Zn₂VN₃ in Cmc2₁, orthorhombic by r2SCAN meta-GGA → lattice thermal conductivity along a at 300 K by the Boltzmann equation in r2SCAN 27.15 W/(m K), lattice thermal conductivity along b at 300 K by the Boltzmann equation in r2SCAN 26.92 W/(m K), lattice thermal conductivity along c at 300 K by the Boltzmann equation in r2SCAN 28.62 W/(m K), free path beyond which half of the heat is carried at 300 K by the Boltzmann equation in r2SCAN 287.0 nm, mean lattice thermal conductivity with one isotope of each element at 300 K by the Boltzmann equation in r2SCAN 28.55 W/(m K), share of the heat-carrying phonons' scattering that is by four-phonon collisions at 300 K by the Boltzmann equation in r2SCAN 6.3 %